| Formula | Theory | Remark | Result |
|---|---|---|---|
| the gas-phase reaction YCp2(OEt) → YCp2 + OEt | ωB97M-V//PBE0-D3(BJ) | not checked against measurements | bond strength as the dissociation enthalpy at T = 298 K 481.3 kJ/mol; ΔGr at 298 K and 1 bar 427 kJ/mol; ΔGr at 500 K and 1 bar 388 kJ/mol; ΔGr at 700 K and 1 bar 349 kJ/mol |
| the gas-phase reaction GaMe2(NH2) → GaMe2 + NH2 | r²SCAN-D4//PBE0-D3(BJ) | not checked against measurements | bond strength as the dissociation enthalpy at T = 298 K 371.2 kJ/mol |